Simulation summary

[r²SCAN] MgInAlTe4 (space group I-4, No. 82), uniaxial strain ε = -2% along [100] (remark: without LO-TO splitting): highest optical phonon frequency at Γ = 321 1/cm